First-principles data

We ran LDA on tetragonal barium titanium niobium oxide (Ba2TiNbO6) in P4/mmm, tetragonal (remark: doubtful: it includes the strain energy of another functional's geometry) and found that its formation energy is -3.39 eV/atom.
We ran LDA on orthorhombic ordered CdSe0.2Te0.8 in Imm2, orthorhombic and found that its formation energy is -0.33 eV/atom.
We ran GGA-PBEsol on tetragonal lead titanium tin oxide (Pb2TiSnO6) in P4/mmm, tetragonal (remark: doubtful: it includes the strain energy of another functional's geometry) and found that its formation energy is -1.87 eV/atom.
We ran LDA on tetragonal bismuth manganese aluminum oxide (Bi2MnAlO6) in P4/mmm, tetragonal and found that its formation energy is -2.02 eV/atom.
When CoNiSi4 in R-3m is calculated with PET-OMat-S (machine-learned potential), the formation energy is -0.42 eV/atom.
When monoclinic ZrSi2N4 in P2_1/m, monoclinic is calculated with PET-OMat-S (machine-learned potential), the formation energy is -1.16 eV/atom.
We ran PET-MAD-S 1.6 (machine-learned potential) on D022 HfAl3 in I4/mmm and found that its formation energy is -0.42 eV/atom.
When hexagonal scandium gallium oxide (ScGaO3) in P6_3/mmc, hexagonal is calculated with SevenNet-0 (machine-learned potential), the formation energy is -2.73 eV/atom.
When orthorhombic Fe-Co-Ni compound FeCoNi2 in Pmm2, orthorhombic is calculated with r²SCAN (remark: doubtful: it includes the strain energy of another functional's geometry), the formation energy is -0.10 eV/atom.
We ran GGA-PBEsol on rhombohedral barium mercury sulfide (BaHgS2) in R-3m, rhombohedral and found that its formation energy is -1.15 eV/atom.
We ran GGA-PBE on monoclinic HfSi2N4 in P2_1/m, monoclinic (remark: doubtful: it includes the strain energy of another functional's geometry) and found that its formation energy is -1.24 eV/atom.
When rhombohedral Ge2ScSbTe5 in R3m, rhombohedral is calculated with r2SCAN+rVV10, the formation energy is -0.43 eV/atom.
We ran GGA-PBE on cubic Mg-Tb-Ni compound MgTb4Ni in F-43m, cubic and found that its formation energy is -0.20 eV/atom.
When rhombohedral lithium iridium fluoride (LiIrF6) in R-3, rhombohedral is calculated with GGA-PBEsol, the formation energy is -1.88 eV/atom.
We ran LDA on Li2NbPO6 in R3 and found that its formation energy is -2.61 eV/atom.
We ran PBE+D3(BJ) on AlB5P6 in Amm2 and found that its formation energy is 0.15 eV/atom.
When orthorhombic ordered InP0.25Sb0.75 in Amm2, orthorhombic is calculated with PET-OMat-S (machine-learned potential), the formation energy is -0.11 eV/atom.
Experimentally, CuInSe2 (I-42d) has a formation enthalpy of -200 kJ/mol. We ran r²SCAN on CuInSe2 in P-4m2 and found that its formation energy is -0.56 eV/atom.
When orthorhombic ordered InTe0.5S0.5 in Ama2, orthorhombic is calculated with MACE-MPA-0 (machine-learned potential), the formation energy is -0.35 eV/atom.
When trigonal chromium zirconium hafnium nitride (CrZrHfN3) in P3m1, trigonal is calculated with r²SCAN (remark: doubtful: it includes the strain energy of another functional's geometry), the formation energy is -1.55 eV/atom.
We ran GGA-PBE on monoclinic ordered RbCsSe1.5S1.5 in Cm, monoclinic and found that its formation energy is -0.82 eV/atom.
Experimentally, SrMg2 (P63/mmc) has a formation enthalpy of -21.3 kJ/mol (Laves phase). When C14 SrMg2 in P63/mmc is calculated with PET-OMat-S (machine-learned potential), the formation energy is -0.10 eV/atom.
We ran rev-vdW-DF2 on monoclinic ScB2N3 in C2/m, monoclinic and found that its formation energy is -1.26 eV/atom.
We ran MACE-MPA-0 (machine-learned potential) on ZrTiO2S2 in Cmmm and found that its formation energy is -2.11 eV/atom.
When trigonal Ge2InGaTe5 in P3m1, trigonal is calculated with PET-MAD-S 1.6 (machine-learned potential) (remark: doubtful: it includes the strain energy of another functional's geometry), the formation energy is -0.18 eV/atom.
Experimentally, PbTiO3 (macedonite, P4mm) has a formation enthalpy of -1198.7 kJ/mol (298.15 K). When cubic PbTiO3 in Pm-3m (started as Pmmm) is calculated with SCAN, the formation energy is -2.59 eV/atom.
We ran LAK on hexagonal cadmium arsenide (CdAs) in P6_3/mmc, hexagonal (remark: doubtful: it includes the strain energy of another functional's geometry) and found that its formation energy is 0.19 eV/atom.
As measured, As4Se4 (monoclinic, P21/c) has a formation enthalpy of -154 kJ/mol (298.15 K). When cubic AsSe in Fm-3m, cubic is calculated with MACE-MPA-0 (machine-learned potential), the formation energy is 0.11 eV/atom.
We ran PBE+D3(BJ) on trigonal InB3N3As in P3m1, trigonal (remark: doubtful: it includes the strain energy of another functional's geometry) and found that its formation energy is -0.04 eV/atom.
When rhombohedral Ni-Ag compound NiAg in R-3m, rhombohedral is calculated with r²SCAN (remark: doubtful: it includes the strain energy of another functional's geometry), the formation energy is 0.32 eV/atom.
We ran rev-vdW-DF2 on Cd2PCl in P4mm and found that its formation energy is -0.35 eV/atom.
We ran LDA on tetragonal MnGe4Se2Te3 in I4mm, tetragonal and found that its formation energy is -0.07 eV/atom.